Calculated properties

Compound & Symmetry & System & Theory & Result \\
\hline
Li$_{3}$LaAs$_{2}$ & P$\bar{3}$m1 & - & HSE06 & onset of strong absorption (10 per μm) 1.630 eV; reflectance at 589 nm 35.36 %; refractive index at 589 nm 3.680; extinction coefficient at 589 nm 0.933; refractive index at 193 nm 1.630; extinction coefficient at 193 nm 2.313 \\
W2MoS2Se2Te2 & P3m1 & - & r2SCAN+D3(BJ) & onset of strong absorption (10 per μm) 1.471 eV; reflectance at 589 nm 36.80 %; refractive index at 589 nm 3.826; extinction coefficient at 589 nm 0.961; refractive index at 193 nm 1.777; extinction coefficient at 193 nm 2.006 \\
chalcopyrite CuBSe$_{2}$ & - & +1% (100) biaxial strain & PBEsol & onset of strong absorption (10 per μm) 2.388 eV; reflectance at 589 nm 35.62 %; refractive index at 589 nm 3.959; extinction coefficient at 589 nm 0.092; refractive index at 193 nm 2.536; extinction coefficient at 193 nm 2.123 \\
B$_{3}$N$_{2}$P & Fmm2 & - & HSE06+D3(BJ) & onset of strong absorption (10 per μm) 3.271 eV; reflectance at 589 nm 19.40 %; refractive index at 589 nm 2.574; extinction coefficient at 589 nm 0.001; refractive index at 193 nm 1.929; extinction coefficient at 193 nm 0.874 \\
H$_{4}$NiO$_{2}$I$_{2}$ & Pmna & under 2.5 GPa pressure & GW (G0W0@r2SCAN) & onset of strong absorption (10 per μm) 4.473 eV; reflectance at 589 nm 10.93 %; refractive index at 589 nm 1.988; extinction coefficient at 589 nm 0.000; extinction coefficient at 193 nm 0.295 \\
CuAsN2 & Fdd2 & I-4 order & r2SCAN & onset of strong absorption (10 per μm) 2.046 eV; reflectance at 589 nm 29.99 %; refractive index at 589 nm 3.330; extinction coefficient at 589 nm 0.526; refractive index at 193 nm 2.244; extinction coefficient at 193 nm 1.407 \\
Ga$_{4}$Al$_{2}$N$_{5}$P & Cm & under 2 GPa pressure & HSE06 & onset of strong absorption (10 per μm) 4.224 eV; reflectance at 589 nm 17.66 %; refractive index at 589 nm 2.450; extinction coefficient at 589 nm 0.005; refractive index at 193 nm 3.004; extinction coefficient at 193 nm 1.162 \\
CaGeC$_{2}$O$_{6}$ & R$\bar{3}$ & - & PBE0-1/3 & onset of strong absorption (10 per μm) 6.440 eV; reflectance at 589 nm 7.581 %; refractive index at 589 nm 1.760; extinction coefficient at 589 nm 0.000; refractive index at 193 nm 2.533; extinction coefficient at 193 nm 0.110 \\